* tetragonal BFN (space group P4/mmm, tetragonal), +1.5% biaxial strain in the (001) plane: PBE near-Fermi-level density of states (DOS, window half-width ≈ 0.2 eV) 0.239 states/eV per atom, degree of spin polarisation around E$_F$ -38.65 %, max. atomic spin moment m$_s$ 3.545 μ_B
* molybdenum: r2SCAN near-Fermi-level density of states (DOS, window half-width ≈ 0.2 eV) 0.570 states/eV per atom, average v$_F$ 8.322 10⁵ m/s
* tetragonal Hf$_2$Ge$_2$PI (space group P4mm, tetragonal): r2SCAN (remark: doubtful) near-Fermi-level density of states (DOS, window half-width ≈ 0.2 eV) 0.138 states/eV per atom
* trigonal Ge$_2$SbGaTe$_5$ (space group P3m1, trigonal), -0.8% biaxial strain in the (0001) plane: LDA near-Fermi-level density of states (DOS, window half-width ≈ 0.2 eV) 0.307 states/eV per atom
* rhombohedral Mo$_2$Pt (space group R32, rhombohedral): PBEsol near-Fermi-level density of states (DOS, window half-width ≈ 0.2 eV) 0.847 states/eV per atom
* Hf$_3$TaS$_6$Se$_2$, free-standing 2D crystal, +6% biaxial strain in its plane: PBEsol near-Fermi-level density of states (DOS, window half-width ≈ 0.2 eV) 0.427 states/eV per atom, strain energy 69.67 meV/atom, avg. in-plane σ$_{2D}$ (tension > 0) 4.587 N/m
* hexagonal HfNbN$_2$ (space group P-6m2, hexagonal), +1.5% biaxial strain in the (0001) plane, other dimensions held: PBE near-Fermi-level density of states (DOS, window half-width ≈ 0.2 eV) 0.392 states/eV per atom, average v$_F$ 4.282 10⁵ m/s, strain energy 10.51 meV/atom, mean biaxial stress (tension positive) 9.736 GPa
* orthorhombic NbW (space group Cmme, orthorhombic): PBEsol near-Fermi-level density of states (DOS, window half-width ≈ 0.2 eV) 0.613 states/eV per atom
* orthorhombic TiGeSi (space group Fdd2, orthorhombic), at 1.5 GPa: r2SCAN near-Fermi-level density of states (DOS, window half-width ≈ 0.2 eV) 0.342 states/eV per atom
* tetragonal CdSiF$_6$ (space group P4/mmm, tetragonal): PBEsol near-Fermi-level density of states (DOS, window half-width ≈ 0.2 eV) 0.086 states/eV per atom
* Ti3Mn3Sn2 (space group P-6m2), +1% uniaxial strain along [0001]: PBEsol (remark: doubtful) near-Fermi-level density of states (DOS, window half-width ≈ 0.2 eV) 1.331 states/eV per atom, degree of spin polarisation around E$_F$ -21.25 %, max. atomic spin moment m$_s$ 2.595 μ_B
* orthorhombic PdAsSe (space group Immm, orthorhombic): PBE+D3(BJ) near-Fermi-level density of states (DOS, window half-width ≈ 0.2 eV) 0.551 states/eV per atom